Q: What does r2SCAN meta-GGA give for a Zn atom (with a share of the trapped electrons; neighbours O at 1.90 and 1.94 Å; nearest metal In at 2.61 Å; 2.83 Å from the defect) at an O vacancy holding one H (charge -1; as H on metal; the missing O was bonded to 1 Ga and 2 Zn; nearest metals Ga at 1.6 Å, Zn at 2.4 Å, Zn at 2.8 Å, Zn at 3.3 Å and Ga at 3.3 Å) in InGaZnO4 in a low-density amorphous state at 5.53 g/cm³ (remark: a learned potential made the glass; metals trap two of the electrons, and in HSE06 such forms are almost never as stable as charge +1)?
A: The defect-induced increase in the s-electron population of the atom's sphere is 0.10.